Calculated properties

1. SrAg2F8 (I422): r2SCAN 4d-projected electron count per Ag site in the occupied bands 8.9, centroid of the occupied Ag 4d PDOS (E_VBM = 0) -2.94 eV, 2p-projected electron count per F site in the occupied bands 5.6, centroid of the occupied F 2p PDOS (E_VBM = 0) -2.01 eV
2. Nb3Tl2Cl9 (#12): r2SCAN+rVV10 Vzz at the Tl nucleus 7.33 ×10²¹ V/m², electric field gradient asymmetry η at the thallium nucleus 0.89
3. CaSbO2At (#63): r2SCAN shifted to the HSE06 gap+SOC refractive index extrapolated to infinite wavelength 2.34, high-frequency relative permittivity 5.47, refractive index at 589 nm 2.49, static electronic birefringence 0.123, optical birefringence at 589 nm 0.171, Abbe's number 11
4. Mo4U2Na6O21 (#2): r2SCAN elastic stiffness C44 24.9 GPa, elastic stiffness C55 27.2 GPa, elastic stiffness C66 19.3 GPa, elastic stiffness C14 2.9 GPa, elastic stiffness C15 -12.4 GPa, elastic stiffness C16 -2.5 GPa